According to PBEsol, YZrC2 in P4/mmm, #123 (at the lattice parameters of YZrN2) has a basal-plane ρe-ph at 300 K of 7.228 μΩ·cm, a phonon-limited resistivity along the c axis at 300 K of 7.913 μΩ·cm, an e-ph coupling constant of 0.347 and an electron mean free path at 300 K of 14.23 nm.
According to PBEsol, Ir3Pt in P4/mmm, #123 has a basal-plane ρe-ph at 300 K of 6.899 μΩ·cm, a phonon-limited resistivity along the c axis at 300 K of 8.743 μΩ·cm, an e-ph coupling constant of 0.392 and an electron mean free path at 300 K of 7.021 nm.
According to r²SCAN, W2IrNi in P4/mmm, #123 has a basal-plane ρe-ph at 300 K of 10.46 μΩ·cm, a phonon-limited resistivity along the c axis at 300 K of 20.28 μΩ·cm, an e-ph coupling constant of 0.334 and an electron mean free path at 300 K of 10.39 nm.
At the r²SCAN level, Ta2CO in P3m1 shows a basal-plane ρe-ph at 300 K of 45.76 μΩ·cm, a phonon-limited resistivity along the c axis at 300 K of 119.7 μΩ·cm, an e-ph coupling constant of 0.291 and an electron mean free path at 300 K of 8.632 nm.